HgGa₂Si₆Se₂ (P3̄m1) (carriers: electrons) was studied in HSE06 without spin-orbit coupling, over all directions, where its effective mass of electrons equals 0.34 m_0.
Within r2SCAN, without spin-orbit coupling, over all directions, MgZn₄InGaO₈ (R3m) is found to have an effective mass of electrons of 0.26 m_0.
Within HSE06 with spin-orbit coupling where it matters, over all directions, LaZnSbO (P4/nmm) (carriers: both) is found to have an effective mass of electrons of 0.19 m_0.
Within r2SCAN, without spin-orbit coupling, over all directions, theta-aluminum oxide is found to have an effective mass of electrons of 0.40 m_0.